Computed values

According to r2SCAN on r2SCAN+rVV10 geometries, an isolated slab with 6 metal-atom layers built from bulk antipolar Pbca Hf$_{0.5}$Zr$_{0.5}$O$_{2}$ in the (010) orientation (uncapped, strained +3% along both in-plane axes, Hf and Zr each occupying every other cation plane, face indexed on a 10.0 × 5.2 × 5.1 Å lattice) (remark: not checked against measurements; it may have no barrier to the lower form; only metastable) has an absolute vacuum-level difference between the two surfaces of 0.04 eV.